α-Al2O3 [R-3c], Br on O's site, net spin 1 μB at charge +4 and 2 μB at charge +3, in a metastable form at charge +3
functional: HSE06 + one-dimensional multiphonon theory
remark: it has rearranged away from the named sites; one charge is never the lowest (negative U); the spin is unsure; an unsure charge correction; the repulsion is overstated; such values missed their lab check badly, and real capture can be far faster
direct multiphonon hole capture cross-section at room temperature, charge state +3: 2.6e-24 cm²
direct multiphonon hole capture cross-section at 450 K, charge state +3: 4.1e-23 cm²
direct multiphonon rate coefficient for hole capture at room temperature into the defect with initial charge q = +3: 2.1e-17 cm³/s
activation energy of the hole capture cross section near 300 K for charge state +3: 0.19 eV